Computed values

crystal  space group  theory  result
K₃Fe₂Se₄  Pnma  r²SCAN+rVV10  vibrational free energy (50 K) 24 meV/atom; vibrational free energy (100 K) 19 meV/atom; vibrational free energy (200 K) -6 meV/atom; vibrational free energy (298 K) -41 meV/atom; vibrational free energy (600 K) -194 meV/atom; vibrational free energy (1000 K) -457 meV/atom
Mn₂PdO₆  C2/m  r²SCAN+U+rVV10 and HSE06  static permittivity 13